compound; symmetry; system; theory; remark; result
Ba2TiMnSe6; P-3m1; +0.75% biaxial strain in the (0001) plane; DFT-PBEsol; not the ground state; "density of states within about 0.2 eV of the Fermi energy 0.335 states/eV per atom; spin polarisation near the Fermi level -7.08 %; highest spin magnetic moment among all atomic sites 2.689 Bohr magnetons; E_strained − E_unstrained 0.768 meV atom⁻¹; average of the two in-plane principal stresses (tension taken as positive) 0.666 GPa"
BaPtInSn2 intermetallic; Imm2, #44; -; DFT-PBEsol; -; "density of states within about 0.2 eV of the Fermi energy 0.402 states/eV per atom; arithmetic mean of the Voigt and Reuss shear moduli 27.23 GPa; Young's modulus E in the Hill approximation 71.96 GPa; Hill-averaged Poisson ratio 0.321; longitudinal wave velocity of the polycrystalline aggregate 3.460 km s⁻¹; aggregate shear-wave velocity VS 1.776 km s⁻¹"
CeAu2Al; Fm-3m; on the lattice of CeAu2In; DFT (LDA); doubtful: the average over energy may be far from the value at the Fermi level itself, and can even change the other way; density of states within about 0.2 eV of the Fermi energy 1.788 states/eV per atom
Ti4IrAg intermetallic; P4/mmm, #123; at a pressure of 8 GPa; DFT-PBEsol; -; density of states within about 0.2 eV of the Fermi energy 0.511 states/eV per atom
MoVC; Cmmm; -; HISS; -; density of states within about 0.2 eV of the Fermi energy 0.537 states/eV per atom
scandium zirconium nitride ScZr2N3; P-3m1, #164; -; vdW-DF-cx+U+SOC; -; density of states within about 0.2 eV of the Fermi energy 0.264 states/eV per atom
ruthenium platinum oxide RuPtO4; Cmmm, #65; at a pressure of 6 GPa; DFT-HSE06; doubtful: the run may have ended in a false, metastable or unconverged electronic or spin state; density of states within about 0.2 eV of the Fermi energy 0.220 states/eV per atom
hafnium tantalum titanium nitride HfTaTi2N4; Cmmm, #65; -; optB88-vdW; -; density of states within about 0.2 eV of the Fermi energy 0.438 states/eV per atom
yttrium hafnium nitride Y2HfN3; I4/mmm, #139; -; DFT-HSE06; -; density of states within about 0.2 eV of the Fermi energy 0.158 states/eV per atom
WMoRu2; Cmmm; -; DFT-r2SCAN; -; "density of states within about 0.2 eV of the Fermi energy 0.957 states/eV per atom; Fermi velocity averaged over the Fermi surface 5.226 10⁵ m/s; Drude ħω_p (rms average over x, y and z) 8.460 eV; direction-averaged resistivity scaling figure of merit (ρ0λ) 4.713 10⁻¹⁶ Ω m²"
Sc2TiN3; I4/mmm; -; r2SCAN+rVV10; -; density of states within about 0.2 eV of the Fermi energy 0.219 states/eV per atom
CaYSn2 intermetallic; Amm2, #38; -; HSEsol; -; "density of states within about 0.2 eV of the Fermi energy 0.512 states/eV per atom; Fermi velocity averaged over the Fermi surface 4.701 10⁵ m/s"